First-principles data

lanthanum niobate (LaNbO4) (space group P2/c, monoclinic), at the lattice parameters of YNbO4 / GGA-PBE / mean nearest-neighbour distance 1.966 Å / ⟨d⟩ from the La site to its 8 NNs 2.405 Å
InBN2 (space group P-4m2, tetragonal), +1% uniaxial deformation along [110] / HSE06@PBE / calculated band-gap energy 1.8 eV
Sn4V4Co3 (space group P3m1, trigonal) / GGA-PBEsol (remark: doubtful) / V/N 15 Å^3/atom
BaAg2GeS4 (space group I-42m), +2% biaxial strain in the (001) plane / GGA-PBEsol (remark: doubtful: the gap is so narrow that the bands may be inverted) / direction-averaged hole mass mh (harmonic mean) 0.465 mₑ